Simulation summary

| crystal | symmetry | theory | spontaneous polarization [μC cm⁻²] |
|---|---|---|---|
| K5Ti3O6F5 | P21 | r²SCAN+rVV10, at 0 K, by one route | 26.0 |
| DyBiO3 | R3c | r²SCAN, at 0 K, by one route | 112.8 |
| WSF4 | I4mm | r²SCAN+D4, at 0 K, by one route | 79.2 |
| SrTa2V2O11 | Cm | r²SCAN, at 0 K, by one route | 5.4 |